Computed values

At the r2SCAN+U level, SrFeIrO5 in P-1, No. 2 shows a splitting between the top valence band and the next same-spin band of 0.00 eV.
At the r2SCAN+U+rVV10 level, CsGe2VBr8 in P-3 shows a splitting between the top valence band and the next same-spin band of 0.00 eV.
At the DFT-r2SCAN level, Ac5Ta2O12 in C2/m shows a splitting between the top valence band and the next same-spin band of 2.83 eV.
At the r2SCAN+U+rVV10 level, TlCdCoCl5 in C2/c, No. 15 shows a splitting between the top valence band and the next same-spin band of 0.03 eV.
According to DFT-r2SCAN, Cs2Rb2RhO4 in C2/m, No. 12 has a splitting between the top valence band and the next same-spin band of 0.15 eV.
At the DFT-r2SCAN level, KLiMnS2 in I-4m2, No. 119 shows a splitting between the top valence band and the next same-spin band of 0.68 eV.
At the DFT-r2SCAN level, Na2CdPuS4 in P2/m, No. 10 shows a splitting between the top valence band and the next same-spin band of 0.06 eV.
At the r2SCAN+U+rVV10 level, K3Mn2Br5Cl2 in I4/mmm, No. 139 shows a splitting between the top valence band and the next same-spin band of 0.00 eV.
At the r2SCAN+rVV10 level, C12H8N4NiO2 in P21/c, No. 14 shows a splitting between the top valence band and the next same-spin band of 0.00 eV.
At the DFT-r2SCAN level, GdPtF7 in P21/c, No. 14 shows a splitting between the top valence band and the next same-spin band of 0.00 eV.
According to r2SCAN+U+rVV10, PbCrSn2Cl8 in P-1 has a splitting between the top valence band and the next same-spin band of 0.61 eV.
According to r2SCAN+U, NiNb2O6 in P42/mnm, No. 136 has a splitting between the top valence band and the next same-spin band of 0.06 eV.
At the DFT-r2SCAN level, GdYAg2Se4 in Cmm2, No. 35 shows a splitting between the top valence band and the next same-spin band of 0.38 eV.
According to DFT-r2SCAN, LiPdF4 in P21/c, No. 14 has a splitting between the top valence band and the next same-spin band of 0.00 eV.
At the r2SCAN+rVV10 level, NaBi2US6 in R3 shows a splitting between the top valence band and the next same-spin band of 0.11 eV and an energy separation between the spin-up and spin-down valence-band maxima of 0.10 eV.
At the r2SCAN+rVV10 level, CsCuMnSe2 in Cmme shows a splitting between the top valence band and the next same-spin band of 0.00 eV.
At the DFT-r2SCAN level, K2NiNp3O12 in C2/m, No. 12 shows a splitting between the top valence band and the next same-spin band of 0.32 eV and an energy separation between the spin-up and spin-down valence-band maxima of 0.20 eV.
According to r2SCAN+U+rVV10, Suzuki-phase Na6MnBr8 has a splitting between the top valence band and the next same-spin band of 0.08 eV.
At the r2SCAN+U level, cubic perovskite RbVF3 shows a splitting between the top valence band and the next same-spin band of 0.00 eV.
According to r2SCAN+U, CaMg14CoO16 in Pmmm has a splitting between the top valence band and the next same-spin band of 0.05 eV.
At the r2SCAN+U level, NiCrO4·H2O in C2/c, No. 15 shows a splitting between the top valence band and the next same-spin band of 0.19 eV.
According to r2SCAN+rVV10, Tl3TcBr7 in Cm, No. 8 has a splitting between the top valence band and the next same-spin band of 0.04 eV.
According to r2SCAN+U, Na3MnCr2O6 in C2/m, No. 12 has a splitting between the top valence band and the next same-spin band of 0.40 eV.
At the r2SCAN+U level, CsFeTi2O6 in C2/c shows a splitting between the top valence band and the next same-spin band of 0.00 eV.
According to DFT-r2SCAN, Sr2N2Cl in C2/c, No. 15 has a splitting between the top valence band and the next same-spin band of 0.00 eV.
At the r2SCAN+U level, Ca4Mg3FeSi8O24 in P1, No. 1 shows a splitting between the top valence band and the next same-spin band of 2.39 eV and an energy separation between the spin-up and spin-down valence-band maxima of 1.33 eV.
At the r2SCAN+rVV10 level, PbCe2Cl2 in P-3m1, No. 164 shows a splitting between the top valence band and the next same-spin band of 0.00 eV.
At the r2SCAN+U level, Y2MgCrO6 in P-1, No. 2 shows a splitting between the top valence band and the next same-spin band of 0.02 eV.
At the r2SCAN+rVV10 level, Na3Sc2UTe6 in C2/m, No. 12 shows a splitting between the top valence band and the next same-spin band of 0.00 eV.
According to r2SCAN+U+rVV10, KCdCrCl6 in P-31c has a splitting between the top valence band and the next same-spin band of 0.00 eV.
According to DFT-r2SCAN, Ca2ThPuN4 in P2/m, No. 10 has a splitting between the top valence band and the next same-spin band of 0.13 eV.
At the DFT-r2SCAN level, BaMnAsF in P4/nmm shows a splitting between the top valence band and the next same-spin band of 0.00 eV.